Al5N2P3 [R3m, No. 160]
functional: mTASK
hole mass (harmonic mean over directions): 0.484 m_e

AlWTaTi [F-43m, No. 216]
functional: SCAN
mean Fermi velocity: 1.749 10⁵ m/s

Al2CO [I-42d, No. 122]
functional: DFT-LDA
hole mass (harmonic mean over directions): 1.292 m_e
energy relative to the P-4m2 structure: 0.08 meV/atom

ordered In0.25Al0.75As0.25Sb0.75 [Cm, No. 8], +3% biaxial strain in the (001) plane
functional: DFT-LDA
remark: doubtful: the gap is so narrow that the bands may be crossed or inverted
theoretical smallest direct gap: 0.029 eV